formula, space group, system, method, remark, result, lab value
ZnAl2SeS3, "Cm, No. 8", -, DFT (PBEsol), -, total (electronic + ionic) dielectric constant 8.5, -
Ti3Sn, "Pm-3m, No. 221", +1.6% biaxial strain parallel to (001), HSE06 hybrid DFT, -, average volume per atom 18.0 Å3/atom, -
Y4Sc, "I4/m, No. 87", -, WC, -, calculated band gap 0.00 eV, -
Co6ZnGaSn4, P6/mmm, -, PET-OMat-S (machine-learned potential), -, second-order elastic constant C44 60.63 GPa; Poisson's ratio νH in the Hill approximation 0.354; longitudinal wave speed cL in a polycrystal 4.497 km/s; transverse wave speed cT in a polycrystalline solid 2.138 km/s; elastic Debye temperature θD 281.5 K, -
LiBa2CuO4, P4/mmm, -, PBEsol+U, -, average volume per atom 14.8 Å3/atom, -
ordered Mg0.2Hg0.8S0.8Se0.2, "R3m, No. 160", -, DFT (PBEsol), -, enthalpy of formation -0.41 eV/atom, -
Ba3AsBr3, Pm-3m, -, PET-OMat-S (machine-learned potential), -, compression modulus 24 GPa, -
TiPdNiSn, F-43m, -, r2SCAN meta-GGA, -, average volume per atom 15.3 Å3/atom, -
In2Al2N3As, "Pmm2, No. 25", at the lattice parameters of Ga2Al2N3As, HSE06 hybrid DFT, without LO-TO splitting, highest optical phonon frequency at Γ 773 cm-1, -
Cr3Si-type Ti3Pt, -, under 1.5 GPa pressure, HSE06 hybrid DFT, -, calculated band gap 0.00 eV, "Ti3Pt (A15, Pm-3n) at ambient pressure: band gap 0 eV (a metal, no gap)"
MgSnGe2O4, "I4mm, No. 107", -, rVV10, -, highest zone-center phonon frequency of the computed cell 589.1 cm-1, -
ordered Si0.5Ge0.5, "P63mc, No. 186", -0.5% biaxial strain parallel to (10-10), r2SCAN meta-GGA, -, minimum optical phonon frequency ω_min at the Γ point (imaginary modes negative) 66.88 cm-1, -